Calculated properties

Crystal & Case & Method & Remark & Result \\
\hline
CHCHC(a) → CCHC(a) + H(a) on the Ir(211) facet & - & rev-vdW-DF2 & not checked against measurements & reaction energy (each species adsorbed separately) 0.35 eV \\
the reaction CH2CH* → C2H2* + H* on Si-terminated MnP-type RhSi(011) (axes b < a < c) & - & RPBE//rev-vdW-DF2 & not checked against measurements & reaction energy (each species adsorbed separately) 0.26 eV \\
Ta(CH3O)2N* dissociation into Ta(CH3O)N* + CH3O* on the nitrogen-terminated (10-11) surface of ε-TaN & - & r2SCAN+rVV10//rev-vdW-DF2 & this method puts whole depositions too far uphill & reaction energy (each species adsorbed separately) 0.20 eV \\
the reaction CH3NCH2* → CH2NCH2* + H* on Mo/N-terminated β-Mo2N(001) & - & RPBE//rev-vdW-DF2 & not checked against measurements; the program warned about an electronic state & reaction energy (each species adsorbed separately) 0.06 eV \\
the reaction NH2* → NH* + H* on Ni(111) & - & rev-vdW-DF2 & not checked against measurements & reaction energy (each species adsorbed separately) -0.38 eV \\
hydrogenated amorphous silicon carbon nitride (SiCN:H) with 39 at.% H (model composition Si36N22C28H54) & reaction Si-H + H2O → Si-OH + H2 of one molecule with one Si-H bond, mean of representative bonds, n = 3 & r2SCAN on r2SCAN+rVV10 geometries & the same calculation in r2SCAN+rVV10 missed its lab check on reaction energies; the glass is a bond-switching model & reaction energy (from the free gas and the empty glass, with the by-product removed to the gas, negative if favourable) -0.96 eV \\
CH3CH2CH3* → CH3CH2CH2* + H* on Al/Ir-terminated IrAl(110) & - & optB88-vdW//rev-vdW-DF2 & not checked against measurements & reaction energy (each species adsorbed separately) 0.04 eV \\
step in which adsorbed H2O and adsorbed Br react to give adsorbed HBr and adsorbed OH on Mo(111) & - & optB88-vdW//rev-vdW-DF2 & not checked against measurements & reaction energy (each species adsorbed separately) 1.39 eV \\